formula, symmetry, case, functional, work function φ [eV]
LaNiGe2, Cmcm, "(131) surface, ending in Ni over Ge", DFT (r2SCAN), 3.65
skutterudite Co2Ge3S3, R-3, "(10-11) surface, ending in Ge2S2 over GeS2", DFT (r2SCAN), 5.00
hexagonal PrVGe₃, P6₃/mmc, "(0001) face, terminated by half a plane of V over PrGe₃", DFT (r2SCAN), 3.67
rhombohedral Ca₃Ni₇B₂, R3̄m, "(011̄2) face, terminated by Ni over CaNi", DFT (r2SCAN), 3.55
TbPtIn, P-62m, "(11-21) surface, ending in 2 Pt over 2 Tb", DFT (r2SCAN), 3.69
monoclinic W₂NiP₃, C2/m, "(100) face, terminated by half a plane of Ni over P", DFT (r2SCAN), 4.73
monoclinic gold(III) phosphate, C2/c, "(110) face, terminated by half a plane of Au over 2 O", DFT (r2SCAN), 8.14
tetragonal Cu₃FeS₄, I4̄2m, "(112) face, terminated by Cu₃Fe over 4 S", DFT (r2SCAN), 5.44
orthorhombic V₅Ge, Cmmm, "(001) face, terminated by 3 V over V₂Ge", DFT (r2SCAN), 4.22
hexagonal Sr₃MnN₃, P6₃/m, "(0001) face, terminated by Sr₃MnN₃ over Sr₃MnN₃", DFT (r2SCAN), 2.83
tetragonal ScTiN₂, P4/mmm, "(100) face, terminated by half a plane of ScN over TiN", DFT (r2SCAN), 1.77
tetragonal Sr₂Pt₃AuSi₄, P4̄m2, "(101) face, terminated by 2 Sr over PtSi", DFT (r2SCAN), 1.89
orthorhombic SrZn₂AlGe, Imm2, "(112) face, terminated by Zn over SrZnAl", DFT (r2SCAN), 3.50
cubic V₂MoFe, Fm3̄m, "(100) face, terminated by 2 V over MoFe", DFT (r2SCAN), 3.55
AuBe5-type ZrNi5, F-43m, "(100) surface, ending in 2 Ni over Zr", DFT (r2SCAN), 4.57
cubic TmRh₃B, Pm3̄m, "(111) face, terminated by B over TmRh₃", DFT (r2SCAN), 4.81